| Formula | Symmetry | System | Theory | Remark | Result |
|---|---|---|---|---|---|
| Ni substituting for Si at the coincidence interface of C54 TiSi2(001) with Si-terminated 3C-SiC(111) | - | one solute atom per 0.59 nm², matched at 3:7 surface cells, rotated by 10.7°, SiC strained by 1.6% and 1%, with a the shortest axis and c the longest | RPBE | the same calculation in r2SCAN missed its lab check; an idealized interface, with no sites tried inside the SiC | Rice-Wang strengthening energy per solute atom (positive = strengthening, negative = embrittling), solute remaining on the TiSi₂ surface 0.14 eV |
| α-In₂Se₃-type AlInSe₂Te monolayer, atomic planes Se/Al/Te/In/Se from bottom to top | - | the polar form is the one with its fourfold metal below, lowest form kept from a search in a 2×2 cell, on the polar form's lattice, space group Cm | r²SCAN+rVV10 | not checked against measurements; only roughly relaxed, and may have returned to the polar or another known form | energy relative to the polar phase -45.00 meV per 5-atom cell; magnitude of the vacuum-level offset between its two sides 0.13 V; thickness d (outermost atomic plane to outermost atomic plane) 6.98 angstrom |
| CdF₂ (bulk) | Fm-3m | etch reaction CdF2(s) + 2 HNMe2(g) → Cd(NMe2)2(g) + 2 HF(g) | ωB97M-V//r²SCAN+rVV10 | only r2SCAN+rVV10 has a lab check's verdict | total reaction energy per atom removed 4.57 eV |
| N₂H₄* → 2 NH₂* over ruthenium(101̄5) bearing 1.8 (EtCp) per nm² | - | simulation cell of 1.69 nm² in the surface plane | harmonic transition-state theory on optB88-vdW//rev-vdW-DF2 | the same calculation in rev-vdW-DF2 missed its lab check on clean surfaces' barriers; any barrier to entering the layer is left out | log10 of the reactive sticking coefficient at 300 °C, neglecting site blocking by the layer 0.0 |
| monolayer MoSe2 | - | etch step ClF3(g) → ClF2 (near the surface, with no covalent bond to it) + F (on 1 Se), where the ClF2 is held as an anion (ClF3 breaking its Cl-F bond), periodic slab with a lateral area of 1.51 nm² | r²SCAN+rVV10 | - | barrier ZPE correction (referenced to the adsorbed initial state) -0.03 eV; zero-point correction to the barrier measured from the separated reactants -0.03 eV; ZPE(adsorbed reactant state) − ZPE(separated reactants) 0 eV; change in zero-point energy from the separated reactants to the product -0.02 eV |
| rutile tin dioxide | - | iridium substituting for tin (IrSn), charge +1, spin 1, about D2h symmetry, nucleus: Sn with 6 O at 2.05 to 2.09 Å, 3.21 Å from the atom with the most spin, mean of 2 alike | r²SCAN on HSE06 geometries | the isotropic part lacks core polarization | isotropic ¹¹⁹Sn hyperfine coupling constant A_iso 85.8 MHz; anisotropic part (A∥ − a)/2 of the ¹¹⁹Sn hyperfine interaction 0.81 MHz |
| isolated Co adatom at the A-type step (square microfacet) of Au(111) | - | - | transition-state theory on r²SCAN+rVV10 | this method missed its lab check on barriers; the prefactor is assumed, and may be tenfold off | push-out rate per path for descending the step at 25 °C 7.5e+10 s⁻¹ |
| V segregant at the coincidence interface between Mo(110) and β-Si₃N₄(0001) | - | one impurity atom per 1.05 nm², near-coincidence match of 15:2 surface cells, in-plane rotation 19.5°, misfit accommodated by straining Si₃N₄ 3.6% and 1.5% | RPBE | not checked against measurements; an idealized interface, with no sites tried inside the Si3N4 | E_seg,min (from a bulk Mo substitutional site, negative if bound) -0.25 eV |
| cubic PtAl | P2₁3 | freestanding 0.73-nm-thick (100)-oriented thin film, 6 atomic planes, top and bottom Al/Pt-terminated and truncated 0.92 Å above the next Al/Pt plane, ordered F adatoms on the top face at a coverage of 4.2 nm⁻², 300 K, in-plane transport along the less conducting <100> axis | PBEsol on rescaled r²SCAN geometries | not checked against measurements | conductance per unit width in the ballistic limit 3.45 G₀/nm; Sharvin conductance per unit area 0.366 ×10¹⁵ S/m²; ratio of ballistic conductance per cross-sectional area to that of the bulk 1.76; conductivity relative to bulk at the same constant relaxation time 1.55; ballistic conductance normalized to the clean-film value in the same crystallographic direction 0.765 |
| SiF₃-CH₂Cl cluster (modelling a low-k film, as deposited or after a plasma) undergoing H₃O⁺-assisted hydrolysis of its Si-C bond in water | - | associative pathway, 3 additional explicit waters, etchant concentration 1 mol/L | LC-ωPBE-D3(BJ)/SMD//B3LYP-D4 | this method missed its lab check; probably too high, as the hydronium must stay beside the bond | ΔGRC relative to isolated reactants (T = 25 °C) 39.1 kJ/mol; relative Gibbs energy of TS1 (Si-O bond forming and H transfer, 25 °C, separated reactants taken as zero) 83.6 kJ/mol; G(adduct intermediate) − G(separated reactants) at 25 °C 64.6 kJ/mol; Gibbs energy of the second transition state relative to the separated reactants, Si–O forms, Si–C breaks and H transfer, 25 °C 178.3 kJ/mol; ΔG of the product complex vs. separated reactants (25 °C) -48.6 kJ/mol |
| (101) face of α-cristobalite (SiO₂) bearing 4.9 single silanols (≡Si–OH) per square nanometre | - | reaction O-AlMeCl* + H → O-AlCl(CH2)* + H2 (hydrogen abstraction by a radical; following O-H* + AlMe2Cl → O-AlMeCl* + CH4; the grafted Al is bonded to one O and one OH of the surface), periodic cell with a 1.63 nm² cross section | rev-vdW-DF2//r²SCAN+rVV10 | not checked against measurements | net energy change from isolated reactants to isolated products -0.19 eV; ΔE (separated reactants → adsorbed products, before desorption) -0.26 eV; gaseous product desorption energy 0.07 eV |
| freestanding (100)-oriented ZrO₂ thin film 6 cation layers thick, cut from the ferroelectric orthorhombic Pca2_1 phase | - | Ga-doped in the outermost cation plane, 2 Zr replaced and 1 O removed per 1×2 cell of 51 Å², no adsorbates, polar axis c | one-shot HSE06 on r²SCAN+rVV10 orbitals and geometries | not checked against measurements; the doped film is only metastable; the k-mesh can miss a band edge | ionisation potential of the dopant-side surface 8.74 eV; IE (face away from the dopants) 8.35 eV; electron affinity (E_vac − EC), near-dopant face 3.51 eV; electron affinity (EA) at the face farther from the dopants 3.12 eV; calculated band gap (counting any surface states) 5.23 eV |
| elementary step SiH₂I₂(ads) → SiH₂I(ads) + I(ads) on PF₃-precovered (2.9 nm⁻²) δ-Ni₂Si(100) with Ni termination, indexed in the b < a < c setting | - | simulation cell of 1.05 nm² in the surface plane | rev-vdW-DF2 | not checked against measurements; the layer rearranges into a higher form than its reference, and a lower one may exist; a pose with a barely broken bond is lower; an adsorbate has partly split; an adsorbed state may be short-lived; it may split as it lands | reaction energy at infinite separation of the adsorbed species -0.76 eV |
| amorphous In-Ga oxide (In:Ga = 1:5) | - | Ga atom (with a share of the trapped electrons; neighbours O at 1.84, 1.88 and 1.91 Å; nearest metal In at 2.62 Å; 2.62 Å from the defect) at an O vacancy holding one H (charge -1; as H on metal; the missing O was bonded to 3 Ga; nearest metals Ga at 1.8 Å, Ga at 1.8 Å, Ga at 2.6 Å, Ga at 3.4 Å and Ga at 3.5 Å) | DFT-r2SCAN | a learned potential made the glass; metals trap two of the electrons, and in HSE06 such forms are almost never as stable as charge +1; includes a lasting rearrangement of the glass | number of s electrons gained within the atom's sphere on introducing the defect 0.14 |
| MgCl₂(101̄4) | - | reaction Mg(CNCH3)2* + 2 Cl* → Mg vacancy + MgCl2(CNCH3)2(g) at a top Mg atom (originally bonded to 5 Cl), lateral cell area of 1.56 nm² | rev-vdW-DF2//r²SCAN+rVV10 | not checked against measurements; a state may be metastable | desorption energy of the volatile etch product 2.56 eV |
| Hg-substituted GaN (P63mc, Ga-site dopant fraction 6.25%, dopant concentration 2.7×10²¹ cm⁻³) | - | periodically repeated neutral dopants, lattice constants fixed at the undoped r2SCAN values, no SOC | LAK on r²SCAN geometries | not checked against measurements | total moment μ_tot per dopant 1 μ_B; μ(Hg) 0.10 μ_B; contribution of Hg's neighbours to the magnetic moment 0.68 μ_B |